Calculated properties

compound & space group & system & theory & distance from the N defect atom to the nearest Cu site of the perfect lattice [Å] \\
\hline
Cu2Al3 & P-3m1 & N at a vacancy of Cu near Cu on Al's site, replacing one 2d Al atom & r²SCAN & 1.22 \\